Computed values

r2SCAN gives Mg₂ScGe [P4/mmm] an interband ε2 at 0.5 eV of 19, an interband ε2 at 0.75 eV of 19, an interband ε2 at 1 eV of 19, an interband ε2 at 1.25 eV of 16, an interband ε2 at 1.5 eV of 15 and an interband ε2 at 2 eV of 16.
r2SCAN+SOC predicts that RhF₃ [C2/c] has a r2SCAN band gap with spin-orbit coupling of 0.59 eV.
r2SCAN gives Sn₃ZnSr [I4mm] a Fermi-level DOS including spin-orbit effects of 0.34 per eV per atom.
HSE06 predicts that Rb₃Cs₂IO₆ [C2/m] has a computed lowest direct bandgap of 3.39 eV, a computed band gap including spin-orbit coupling of 3.38 eV and a computed direct band gap with SOC of 3.39 eV.